With HSE06-D3(BJ)//r2SCAN+rVV10, we obtain for the reaction N2H4(g) → NH2* + NH2* (dissociative adsorption; NH2 goes to the Al atom and NH2 to the N atom) at two bonded surface atoms (bare Al and bare N) on clean AlN(10-10) (1.23 nm² cell) (remark: not checked against measurements; one fragment hasn't reached its own site; other bonds change too) a reaction energy with the separated reactants as the zero of energy, to the product of -2.59 eV.

Calculations on an H atom (neighbours In at 1.74 Å (which has 5 O); nearest O at 2.46 and 2.51 Å) at an O vacancy holding one H (charge -1; as H on metal; the missing O was bonded to 1 In, 1 Ga and 1 Zn; nearest metals Zn at 1.7 Å, Ga at 1.7 Å, In at 2.3 Å, In at 2.8 Å and Zn at 3.2 Å) in amorphous In-Ga-Zn oxide (In:Ga:Zn = 2:1:3) with r²SCAN (remark: such values missed their lab check, which had only other elements; a learned potential made the glass; it may ionize in a larger cell; metals trap two of the electrons, and in HSE06 such forms are almost never as stable as charge +1) yield a nuclear quadrupole coupling constant C_Q of ²H of 0.062 MHz and a η (EFG) of 0.07.

Calculations on an O atom (bonded to 1 In, 1 Ga and 1 Zn; 2.99 Å from the defect) at an O vacancy holding two H (charge +2; as one H on metal and a hydroxyl; the missing O was bonded to 1 In, 1 Ga and 2 Zn; nearest metals Zn at 2.0 Å, Zn at 2.0 Å, In at 2.2 Å, Ga at 2.4 Å and Zn at 3.4 Å) in amorphous In-Ga-Zn oxide (In:Ga:Zn = 1:1:2) with r²SCAN (remark: such values missed their lab check; a learned potential made the glass) yield an oxygen-17 quadrupolar coupling C_Q of 5.87 MHz and a η (EFG) of 0.50.

With r2SCAN+rVV10, we obtain for Ti at the coherently matched interface of an h-BN bilayer with Cu(111) (most stable interstitial site that displaces no host atom, one solute atom per 0.66 nm², matched at 1:1 surface cells, rotated by 0°, BN strained by 0.7% and 0.7%) (remark: not checked against measurements; an idealized interface, with no sites tried inside the BN) a solute segregation energy, referenced to a substitutional site in bulk Cu (negative values favour segregation) of 1.25 eV.

Calculations on the band of the antisymmetric deformation of CH3 bonded to N (mixed with the umbrella of CH3 bonded to N; 12 modes per cell) at the reacting site after the step O-H* + Hf(NMe2)4 → O-Hf(NMe2)3* + HNMe2 on (0001) face of beta-Si3N4 carrying 6.0 OH sites and 6.0 NH sites per nm² (1.5 nm² cell) with GGA-PBEsol (remark: not checked against measurements; the product may have lower forms) yield an I_IR per cell (E ⊥ surface) of 39 km/mol.

With PBEsol on HSE06 geometries, we obtain for Y on Zr's site next to a vacancy of O in monoclinic ZrO2 (space group P21/c) (charge 0, spin 1/2, on the O site with 3 Zr at a mean 2.09 Å, about C1 symmetry, nucleus: Zr with 6 O at 2.05 to 2.27 Å, 3.49 Å from the atom with the most spin) a Voronoi atomic spin population ρ of 0.220 electrons.

Calculations on Si3H8(ads) → SiH3SiH2SiH2(ads) + H(ads) on C54 TiSi2(111) (Si termination, C6H6 precoverage 1.7 nm⁻²) (1.82 nm² cell) with rev-vdW-DF2 (remark: the saddle is mainly another motion than the bond's breaking) yield a breaking Si-H bond distance at the TS of 1.58 Å, an absolute value of the transition-state imaginary frequency, frozen slab of 48 cm^-1 and a Q_ads^TS (Bader, net) of -0.71 e.

With HSE06, we obtain for a zirconium substitutional on aluminum complexed with interstitial hydrogen in α-Al2O3 (charge -1, spin 1/2, about C1 symmetry, nucleus: Zr with 1 H at 1.77 Å and 6 O at 2.07 to 2.22 Å, part of the defect and with the most spin) (remark: hardly checked against measurements for such a metal; much of the isotropic part may be the PAW potential's error; the isotropic part is numerically unsure by about 3 MHz; the orbital term is left out, and may be large; the isotropic part lacks core polarization) an isotropic ⁹¹Zr HFCC of 131 MHz.

Calculations on a vanadium substitutional on silicon complexed with interstitial hydrogen in 4H-SiC (on the hexagonal site of Si, net spin 2 μB at charge 0 and 1 μB at charge -1, in a metastable form at charge 0) with r²SCAN (remark: a lower electronic state was found; one vibration describes it poorly; from an extrapolated curve; such values missed their lab check) yield a HR factor, q = -1, starting at the q = 0 geometry of 16.

With r2SCAN+rVV10, we obtain for 3-atom Pd cluster on the Ir(111) surface (lowest flat-lying form) a closest Pd···Pd contact within the cluster of 2.78 Å, a closest contact with a surface Ir atom of 2.63 Å, a Q_Bader of the cluster of 0.03 e, a μ_spin(cluster), Hirshfeld of 0.0 μB and an adhesion energy of the cluster to the support, without cluster relaxation energy (positive = attractive) of 9.04 eV.

Calculations on an O atom (bonded to 4 Zn; 3.53 Å from the defect) at an O vacancy holding two H (charge 0; as two H on metals; the missing O was bonded to 1 Ga and 3 Zn; nearest metals Ga at 1.7 Å, Zn at 2.2 Å, Zn at 2.4 Å, Zn at 2.5 Å and Zn at 3.3 Å) in amorphous Ga-Zn oxide (Ga:Zn = 1:2) with r²SCAN (remark: such values missed their lab check; a learned potential made the glass; includes a lasting rearrangement of the glass) yield an oxygen-17 quadrupolar coupling C_Q of 3.08 MHz and a η (EFG) of 0.35.

Calculations on the aqueous conversion of [Ce(C5H7O2)2(H2O)4]⁺ (square antiprismatic, doublet, ligand bound by 4 carbonyl O) to [Ce(C5H7O2)2(H2O)3]⁺ (capped octahedral, doublet, ligand bound by 4 carbonyl O) (balanced by liquid water; ligand, in any protonation state: acetylacetonate) with LC-ωPBE-D3(BJ)/SMD//B3LYP-D4 with no outer waters (remark: not checked against measurements) yield a change in standard Gibbs free energy at 25 °C of 2.1 kJ mol⁻¹.

Calculations on the gas-phase protolysis WCl5 + HBr → WBrCl4 + HCl with transition-state theory with Eckart tunneling on ωB97M-V//ωB97X-D3(BJ) (remark: this method missed its lab check on rates; strong spin-orbit coupling is left out) yield a log10 k at 100 °C (high-pressure limit, k in cm³ molecule⁻¹ s⁻¹) of -15.6, a log10 k at 200 °C (high-pressure limit, k in cm³ molecule⁻¹ s⁻¹) of -15.0, a log10 k at 300 °C (high-pressure limit, k in cm³ molecule⁻¹ s⁻¹) of -14.6 and a log10 k at 400 °C (high-pressure limit, k in cm³ molecule⁻¹ s⁻¹) of -14.3.

Calculations on an In atom (bonded to 5 O; 3.46 Å from the defect) at an O vacancy (charge 0; the missing O was bonded to 2 In and 1 Zn; nearest metals In at 1.8 Å, Zn at 2.0 Å, In at 2.1 Å, In at 3.5 Å and Ga at 3.5 Å) in amorphous In-Ga-Zn oxide (In:Ga:Zn = 4:2:3) with HSE06 on r2SCAN geometries (remark: such values missed their lab check, which had only other elements; a learned potential made the glass) yield a ¹¹⁵In quadrupolar coupling constant C_Q of 277 MHz.

With r2SCAN+rVV10, we obtain for the band of the rock of CH3 bonded to three Mo (the higher in wavenumber of 2 such; one mode per cell) at the reacting site before the step Me* → CH2* + H* (earlier: Me is adsorbed alone) on bare Mo(110) (1.1 nm² cell) (remark: such values missed their lab check in r2SCAN+rVV10) a harmonic vibrational frequency of 594 cm^-1 and a ν̃_harm with H replaced by ²H of 444 cm^-1.

Calculations on a Zn atom (bonded to 4 O; to 5 O without the defect; 1.88 Å from the defect) at an O vacancy (charge +2; the missing O was bonded to 2 Ga and 1 Zn; nearest metals Ga at 1.8 Å, Zn at 1.9 Å, Ga at 2.7 Å, Ga at 2.7 Å and Ga at 3.4 Å) in amorphous In-Ga-Zn oxide (In:Ga:Zn = 2:1:1) with HSE06 on r2SCAN geometries (remark: such values missed their lab check; a learned potential made the glass; the sign means little, as η is near 1) yield a ⁶⁷Zn quadrupole coupling constant (C_Q) of 43.2 MHz.

Calculations on the transition state of the gas-phase insertion MoHCp(CO)3 + SiF2 → Mo(SiHF2)Cp(CO)3 (singlet path) with ωB97X-D3(BJ) yield a length of the breaking Mo–H bond of 1.74 Å, a Mayer bond order for the Mo-H bond being cleaved of 0.65, a length of the forming Mo–Si bond of 2.63 Å, a forming-bond Mo-Si Mayer BO of 0.76, a length of the forming Si–H bond of 1.93 Å and a forming-bond Si-H Mayer BO of 0.26.

Calculations on a selenium substitutional on arsenic in ordered AlSb0.5As0.5 (space group P-4m2) (an ordered alloy, in the growth that favours it most, with chemical potentials relative to the elements of -1.65 eV for Se and -1.22 eV for As) with r2SCAN+rVV10 with HSE06 band edges (remark: not checked against measurements) yield a formation energy (charge +1, Fermi level at VBM) of -0.51 eV and a midgap formation energy of 0.15 eV.

With r2SCAN+rVV10, we obtain for a free-standing (001) slab of antipolar orthorhombic (Pbca) HfO2 with 6 cation layers (indexed on a 10.0 × 5.2 × 5.0 Å cell, bare, doped with 1 Ti for Hf per 52 Å² cell, dopants in the outermost cation layer) (remark: not checked against measurements) a dopant formation energy with rutile TiO2 as source and monoclinic HfO2 as sink of -0.761 eV per Ti and a vacuum-level step change ΔΔE_vac (doped minus undoped, dopant side minus opposite side) of -0.55 eV.

Calculations on I adatom on Si-terminated PtSi(011) (b < a < c setting) with 4.4 PF3 nm⁻² preadsorbed (1.58 nm² cell) with rev-vdW-DF2 (remark: this method missed its lab check on clean surfaces; the layer rearranges into a lower form than its reference; an adsorbed state may be short-lived; the search may have missed a lower arrangement of the layer) yield an energy of adsorption (negative = exothermic) of -2.18 eV and a change in adsorption energy relative to the clean surface (positive = weaker binding) of 0.55 eV.

Calculations on Al-site W at the commensurate Al3Sc(111)/TaN(0001) heterointerface, with TaN in the WC structure type and N-terminated (one solute atom per 0.87 nm², matched at 1:4 surface cells, rotated by 0°, TaN strained by -1.6% and -1.6%) with RPBE (remark: not checked against measurements; an idealized interface, with no sites tried inside the TaN; a lower, rearranged form isn't counted) yield an impurity segregation energy at the most favourable site with respect to a substitutional lattice site in bulk Al3Sc (negative = exothermic) of -0.21 eV.

With detailed balance with unit sticking on RPBE//rev-vdW-DF2, we obtain for NO on Si/Ti-terminated Ti5Si3(0001) (remark: the same calculation in rev-vdW-DF2 missed its lab check on binding energies; the program warned about an electronic state) a log10 of the rate constant for desorption in s⁻¹ at 200 °C of -21.8, a log10 of the rate constant for desorption in s⁻¹ at 300 °C of -15.1 and a log10 of the rate constant for desorption in s⁻¹ at 400 °C of -10.4.

Calculations on PF3 adsorbed on Rh(111) precovered with 6.0 P per nm² (1.01 nm² cell) with optB88-vdW//rev-vdW-DF2 (remark: the same calculation in rev-vdW-DF2 missed its lab check on clean surfaces) yield an energy of adsorption (negative = exothermic) of -1.61 eV and a change in adsorption energy relative to the clean surface (positive = weaker binding) of 0.20 eV.

Calculations on the reaction Ni(dmap)2* → Ni(CH3N(CH3)CH2C(CH3)O)(dmap)* + H* on Ni(111) (dmap: 1-dimethylamino-2-propoxide) with harmonic transition-state theory on RPBE//rev-vdW-DF2 (remark: the reactant is unbound in this method, so this means little) yield a log10 of the rate constant of the forward reaction in s⁻¹ at 200 °C of 9.1, a log10 of the rate constant of the forward reaction in s⁻¹ at 300 °C of 10.0 and a log10 of the rate constant of the forward reaction in s⁻¹ at 400 °C of 10.7.